## monoclinic hafnium oxide in P21/c, monoclinic, Ca-Li pair (Ca_Hf–Li_i), lowest formation energy configuration for each q
r²SCAN results
remark: not checked against measurements
lowest eigenvalue of the elastic dipole tensor in charge state -1, with the Fermi level at the VBM (positive for lattice expansion): 6.4 eV
median eigenvalue of Pij for q = -1 and EF = Ev (positive = lattice expansion): 9.3 eV
P_max(q = -1, EF = E_VBM), largest eigenvalue of the elastic dipole tensor (positive = expansion): 17.5 eV